Calculated properties

According to r²SCAN+U, Li4CrTaO6 (#5) has an electron density of states mass of 2.8 m_e, an effective density of conduction states at 300 K of 1.2e+20 per cm³, a distance to the next conduction band of its spin of 0.11 eV, a hole mass of 34 m_e, a hole density of states mass of 26 m_e and an effective density of valence states at 300 K of 3.4e+21 per cm³. According to r2SCAN, CsC10 (#204) has an electron density of states mass of 7.9 m_e, an effective density of conduction states at 300 K of 5.5e+20 per cm³, a distance to the next conduction band of 0.00 eV, a hole mass of 4.5 m_e, a hole density of states mass of 8.7 m_e and an effective density of valence states at 300 K of 6.5e+20 per cm³. At the r2SCAN level, Cs3BaPb2F9 (#164) shows an electron density of states mass of 2.3 m_e, an effective density of conduction states at 300 K of 9e+19 per cm³, a distance to the next conduction band of 0.09 eV, a hole mass of 0.86 m_e, a hole density of states mass of 0.81 m_e and an effective density of valence states at 300 K of 1.8e+19 per cm³. According to r²SCAN+rVV10, Rb2PbNpS4 (#10) has an electron density of states mass of 12 m_e, an effective density of conduction states at 300 K of 1.1e+21 per cm³, a distance to the next conduction band of its spin of 0.03 eV, a hole mass of 0.92 m_e, a hole density of states mass of 1.4 m_e and an effective density of valence states at 300 K of 4e+19 per cm³. According to r2SCAN, CsYCr2O8 (#164) has an electron density of states mass of 3.1 m_e, an effective density of conduction states at 300 K of 1.4e+20 per cm³, a distance to the next conduction band of 0.00 eV, a hole mass of 3.7 m_e, a hole density of states mass of 5.5 m_e and an effective density of valence states at 300 K of 3.3e+20 per cm³. At the r²SCAN+rVV10 level, HoInSnCl6 (#149) shows an electron density of states mass of 2.9 m_e, an effective density of conduction states at 300 K of 1.3e+20 per cm³, a distance to the next conduction band of 0.12 eV, a hole mass of 1.6 m_e, a hole density of states mass of 1.8 m_e and an effective density of valence states at 300 K of 6e+19 per cm³. At the r²SCAN+rVV10 level, K3MnZr2Te6 (C2/m) shows an electron density of states mass of 2.1 m_e, an effective density of conduction states at 300 K of 7.6e+19 per cm³, a distance to the next conduction band of its spin of 0.07 eV, a hole mass of 2.4 m_e, a hole density of states mass of 6.3 m_e and an effective density of valence states at 300 K of 3.9e+20 per cm³. According to r²SCAN+U, Y3Ti4O12 (#62) has an electron density of states mass of 3.8 m_e, an effective density of conduction states at 300 K of 1.9e+20 per cm³, a distance to the next conduction band of its spin of 0.00 eV, a hole mass of 48 m_e, a hole density of states mass of 17 m_e and an effective density of valence states at 300 K of 1.7e+21 per cm³. At the r2SCAN level, Na8ZrP4 (#227) shows an electron density of states mass of 0.79 m_e, an effective density of conduction states at 300 K of 1.8e+19 per cm³, a distance to the next conduction band of 0.24 eV, a hole mass of 1.6 m_e, a hole density of states mass of 3.1 m_e and an effective density of valence states at 300 K of 1.4e+20 per cm³. At the r²SCAN+rVV10 level, Tl2AsOF5 (I4mm) shows an electron density of states mass of 1.2 m_e, an effective density of conduction states at 300 K of 3.2e+19 per cm³, a distance to the next conduction band of 1.03 eV, a hole mass of 1.5 m_e, a hole density of states mass of 3.1 m_e and an effective density of valence states at 300 K of 1.4e+20 per cm³. At the r²SCAN+rVV10 level, AgI4 (#1) shows an electron density of states mass of 1.8 m_e, an effective density of conduction states at 300 K of 5.9e+19 per cm³, a distance to the next conduction band of 0.28 eV, a hole mass of 1.2 m_e, a hole density of states mass of 2.3 m_e and an effective density of valence states at 300 K of 8.8e+19 per cm³. According to r2SCAN, Ba2AuScO4 (P4/mmm) has an electron density of states mass of 2.3 m_e, an effective density of conduction states at 300 K of 9e+19 per cm³, a distance to the next conduction band of 1.75 eV, a hole mass of 1.8 m_e, a hole density of states mass of 3.3 m_e and an effective density of valence states at 300 K of 1.5e+20 per cm³.